Simulation summary

At the HSE level, the Si²⁺ → Si²⁺ → CH₂ hop of N in Si(110)/SiO₂ interface model A (CH₂ on the O site, entry 71, Si–Si 2.34 Å, Si–O–Si 157°, ε = +4.4%) shows a net energy change on hopping of 1.02 eV and an activation energy for migration of 2.91 eV.
At the r²SCAN (VASP, on a learned potential's structure) level, silicon diffusion via Si⁰-Si²⁺-O at the model A SiO₂/Si(001) interface (entry 47, Si-Si bond length 2.36 Å, Si-O-Si bond angle 147°) shows a net energy change on hopping of -1.58 eV and an activation energy for migration of 0.615 eV.